{"compound": "PdPtGa2", "space_group": "P2_1, no. 4", "method": "r2SCAN", "interband ε2 (0.5 eV)": 19, "interband ε2 (0.75 eV)": 31, "interband ε2 (1 eV)": 33, "interband ε2 (1.25 eV)": 30, "interband ε2 (1.5 eV)": 24, "interband ε2 (2 eV)": 23}
{"compound": "Ca5Al2Si3O14", "space_group": "C2/c, no. 15", "method": "r2SCAN", "mean electron mass [m_e]": 0.56}
{"compound": "YRh2In", "space_group": "P4/mmm, no. 123", "method": "r2SCAN", "unscreened plasma energy of free electrons [eV]": 3.57, "least unscreened plasma energy over polarisations [eV]": 2.65, "lowest plasmon [eV]": 11.94, "plasmonic quality −ε1/ε2 at 633 nm": 0.24, "sunlight absorbed by an opaque piece [%]": 45, "daylight through a 10 nm film [%]": 35}
{"compound": "Ti2Pd2InGa", "space_group": "P-6m2, no. 187", "method": "r2SCAN", "log moment slope with log volume": 2.83, "hydrostatic bulk modulus [GPa]": 134}
{"compound": "MgV6O5F19", "space_group": "P1", "method": "r2SCAN+U+rVV10", "energy of formation [eV/atom]": -2.87}
{"compound": "Ba5Cd2Sb5F", "space_group": "Cmcm, no. 63", "method": "r2SCAN+rVV10", "states at the Fermi level per eV per atom of its element (Ba 5d)": 0.037, "states at the Fermi level per eV per atom of its element (Cd 4d)": 0.001, "states at the Fermi level per eV per atom of its element (Sb 5s)": 0.004, "states at the Fermi level per eV per atom of its element (Sb 5p)": 0.070, "states at the Fermi level per eV per atom of its element (F 2p)": 0.00}
{"compound": "ScZrAu", "space_group": "Cmcm, no. 63", "method": "r2SCAN", "sizes of spin moments (with spin-orbit coupling, Zr) [μB]": 0.21}
{"compound": "PtInGa4", "space_group": "P2_1/m, no. 11", "method": "r2SCAN", "mean Bader charge (Pt) [e]": -1.37, "mean Bader charge (In) [e]": 0.51, "mean Bader charge (Ga) [e]": 0.22}
{"compound": "Ta2MnCoIr2Zn2", "space_group": "P-4m2, no. 115", "method": "r2SCAN", "site moments (Ta) [μB]": -0.12, "site moments (Mn) [μB]": 3.50, "site moments (Co) [μB]": -1.68}
{"compound": "Li2MnNpO6", "space_group": "P1, no. 1", "method": "r2SCAN+U", "site moments (Mn) [μB]": 3.29, "site moments (Np) [μB]": 0.21}
{"compound": "BaSb2O4", "space_group": "C2/m, no. 12", "method": "r2SCAN+rVV10", "electrons per atom (filled shells, Ba 5p)": 5.9, "band centre from the valence band top (filled shells, Ba 5p) [eV]": -10.43, "electrons per atom (filled shells, Sb 5s)": 1.5, "band centre from the valence band top (filled shells, Sb 5s) [eV]": -5.93, "electrons per atom (filled shells, Sb 5p)": 1.6, "band centre from the valence band top (filled shells, Sb 5p) [eV]": -2.93}
{"compound": "Dy3Ga5", "space_group": "Pnma, no. 62", "method": "r2SCAN", "states at the Fermi level [per eV per atom]": 0.46}
{"compound": "TiSb", "space_group": "P6_3/mmc, no. 194", "method": "r2SCAN", "states at Fermi level with spin-orbit coupling [per eV per atom]": 0.49}
{"compound": "Fe5Ir", "space_group": "P4/mmm", "method": "r2SCAN", "colour CIELAB (L*)": 77, "colour CIELAB (a*)": 1, "colour CIELAB (b*)": 1, "colour CIELAB (C*)": 1}
{"compound": "Y3ScSi2C", "space_group": "Immm, no. 71", "method": "r2SCAN", "reflectance (450 nm) [%]": 42, "reflectance (550 nm) [%]": 47, "reflectance (633 nm) [%]": 49, "reflectance (650 nm) [%]": 48}
{"compound": "MFM-300(V(III)) (C16H8O10V2)", "method": "r2SCAN+rVV10", "net moment [μB/atom]": 0.00}
{"compound": "C10H14MnN4O8", "space_group": "P-1, no. 2", "method": "r2SCAN+rVV10", "gap slope with pressure [meV/GPa]": -80.7, "calculated gap slope with log volume [eV]": 1.31, "calculated least direct gap slope with log volume [eV]": 1.22, "log moment slope with log volume": -0.01, "hydrostatic bulk modulus [GPa]": 16.2}
{"compound": "Li5CrCl8", "space_group": "Cmmm, no. 65", "method": "r2SCAN+U", "effective density of valence states at 300 K [per cm³]": 2e+20, "distance to the next valence band of its spin [eV]": 0.07, "distance to the valence top of the other spin [eV]": 0.21}
{"compound": "YScTeS", "space_group": "R3m", "method": "r2SCAN", "resistivity times mean free path along worst axis [×10⁻¹⁶ Ω m²]": 194}
{"compound": "Ag3SiSe4", "space_group": "Pmn2_1, no. 31", "method": "r2SCAN+rVV10", "volume [Å³/atom]": 23.7}
{"compound": "Na2NiAlF7", "space_group": "Imma", "method": "r2SCAN+U", "energy above hull [meV/atom]": 4, "density [g/cm³]": 3.40}
{"compound": "CoPtS4", "space_group": "P2/m, no. 10", "method": "r2SCAN+rVV10", "reflectance (450 nm) [%]": 50, "reflectance (550 nm) [%]": 44, "reflectance (633 nm) [%]": 42, "reflectance (650 nm) [%]": 41}
{"compound": "AgAu4Zn5", "space_group": "P4/mmm, no. 123", "method": "r2SCAN", "interband ε2 (0.5 eV)": 47, "interband ε2 (0.75 eV)": 23, "interband ε2 (1 eV)": 8.1, "interband ε2 (1.25 eV)": 4.6, "interband ε2 (1.5 eV)": 3.4, "interband ε2 (2 eV)": 9.0}
{"compound": "LiAgPuF6", "space_group": "P-31c", "method": "r2SCAN shifted to the HSE06 gap", "onset of direct absorption at 1 per μm [eV]": 3.11, "calculated onset above band gap [eV]": 0.02, "onset of direct absorption at 10 per μm [eV]": 3.31, "direct absorption at 589 nm [per μm]": 0.00, "efficiency of an ideal solar cell 0.5 μm thick by direct absorption [%]": 3.3}
{"compound": "Zr3RuRh2", "space_group": "P4/mmm", "method": "r2SCAN", "field gradient Vzz (Ru) [×10²¹ V/m²]": 1.29, "field gradient's asymmetry (Ru)": 0.00, "quadrupole coupling size (Ru) [MHz]": 14.4, "highest NQR line (Ru) [MHz]": 4.32, "field gradient Vzz (Rh) [×10²¹ V/m²]": -0.68, "field gradient's asymmetry (Rh)": 0.00}
{"compound": "NbCoP2", "space_group": "Pnma", "method": "r2SCAN", "mean Bader basin volume (Nb) [Å³]": 12.5, "mean Bader basin volume (Co) [Å³]": 10.3, "mean Bader basin volume (P) [Å³]": 15.6}
{"compound": "TlNiPaS3", "space_group": "Cmcm, no. 63", "method": "r2SCAN", "mean electron mass [m_e]": 8.10}
{"compound": "La6NiIr2Pt", "space_group": "R3", "method": "r2SCAN", "states at the Fermi level per eV per atom of its element (La 5d)": 0.74, "states at the Fermi level per eV per atom of its element (La 4f)": 0.078, "states at the Fermi level per eV per atom of its element (Ni 3d)": 0.24, "states at the Fermi level per eV per atom of its element (Ir 5d)": 0.16, "states at the Fermi level per eV per atom of its element (Pt 5d)": 0.10}
{"compound": "La2MgPd4P3", "space_group": "P-4m2, no. 115", "method": "r2SCAN", "electrons per atom (filled shells, La 5d)": 2.2, "band centre from the Fermi level (filled shells, La 5d) [eV]": -2.75, "electrons per atom (filled shells, La 4f)": 0.2, "band centre from the Fermi level (filled shells, La 4f) [eV]": -2.18, "electrons per atom (filled shells, Pd 4d)": 9.3, "band centre from the Fermi level (filled shells, Pd 4d) [eV]": -3.57}
{"compound": "Ca4PtAu2", "space_group": "R-3m, no. 166", "method": "r2SCAN", "mean Bader basin volume (Ca) [Å³]": 15.2, "mean Bader basin volume (Pt) [Å³]": 33.2, "mean Bader basin volume (Au) [Å³]": 43.3}
{"compound": "Ti5AgSb3", "space_group": "P63/mcm", "method": "r2SCAN", "calculated band gap with spin-orbit coupling [eV]": 0.00}
{"compound": "La4BiSb2As", "space_group": "P2/m, no. 10", "method": "HSE06", "calculated band gap [eV]": 0.00}